| Formula | Space group | System | Method | Distance between the In-As neighbours that the load stretches most (at 0% tensile strain) [Å] | Distance between the In-As neighbours that the load stretches most (at 1% tensile strain) [Å] | Distance between the In-As neighbours that the load stretches most (at 2.5% tensile strain) [Å] | Distance between the In-As neighbours that the load stretches most (at 5% tensile strain) [Å] | Distance between the In-As neighbours that the load stretches most (at 7.5% tensile strain) [Å] | Distance between the In-As neighbours that the load stretches most (at 10% tensile strain) [Å] |
|---|---|---|---|---|---|---|---|---|---|
| indium arsenide | F-43m | constant hydrostatic P = 4 GPa, tension ∥ [111], other σ_ij relaxed, σ and ε referenced to the state under P alone | r²SCAN | 2.593 | 2.603 | 2.619 | 2.649 | 2.685 | 2.728 |